Computed values

monoclinic Sn4PTe2Se (P2/m, monoclinic)
functional: r2SCAN+rVV10
spectral extent of optical hyperbolicity: 0.00 eV
absorptive part ε_2 of the interband dielectric function averaged from 800 to 2500 nm: 23

orthorhombic Rb2LiAlBi2 (Ibam, orthorhombic)
functional: r2SCAN+rVV10 shifted to the HSE06 gap
refractive index n (λ → ∞): 2.98
high-frequency dielectric constant: 8.88
589 nm refractive index: 3.65
Δn (long-wavelength limit): 0.249
double refraction for 589 nm light: 0.311
direct absorption onset at α = 1 μm⁻¹: 1.30 eV

tetragonal Y2Ni3CuGe4 (P-4m2, tetragonal)
functional: r2SCAN
Ge 4s electron count per atom (filled states): 1.4
E_F-referenced center of mass of the occupied Ge 4s partial DOS: -9.24 eV
Ge 4p electron count per atom (filled states): 3.1
E_F-referenced center of mass of the occupied Ge 4p partial DOS: -3.56 eV

tetragonal La2CoNi3Ge4 (P-4m2, tetragonal)
functional: r2SCAN
C11: 204 GPa
C12: 50.8 GPa
C13: 91.4 GPa
C33: 169 GPa
C44: 76.9 GPa
C66: 44.6 GPa

tetragonal Rh5ZnIn4 (P4/mmm, tetragonal)
functional: r2SCAN
average Bader volume of Rh: 17.6 Å3
average Bader volume of Zn: 11.3 Å3
average Bader volume of In: 14.6 Å3

tetragonal LiMgInF6 (P4_2nm, tetragonal)
functional: r2SCAN
atomic volume: 11.7 Å³ per atom

orthorhombic Ti2NbMo (Cmcm, orthorhombic)
functional: r2SCAN
worst-axis resistivity scaling figure of merit ρ_0 × λ: 8.99 ×10⁻¹⁶ Ω m²

Ca2RhSbO6 (P21/c)
functional: r2SCAN
C44: 86.6 GPa
C55: 64.5 GPa
C66: 104 GPa
C15: -4.7 GPa
C25: -8.1 GPa
C35: 24.3 GPa

EuF3 (P-3m1)
functional: r2SCAN
c-axis hole effective mass: 2.9 m_0

orthorhombic Ti2Pd6Cu (Fmmm, orthorhombic)
functional: r2SCAN
mean Bader effective charge Q_B of Ti: 1.56 e
mean Bader effective charge Q_B of Pd: -0.52 e
mean Bader effective charge Q_B of Cu: -0.03 e

monoclinic RbCoInCl6 (C2, monoclinic)
functional: r2SCAN+U+rVV10 shifted to the HSE06 gap
refractive index along the c axis at 589 nm: 1.71
refractive index for 589 nm light polarised parallel to the a-axis: 1.73
index of refraction along b at a wavelength of 589 nm: 1.74

monoclinic ThHfN2Se (P2_1/m, monoclinic)
functional: r2SCAN
energy separation ΔE to the next valence band: 0.50 eV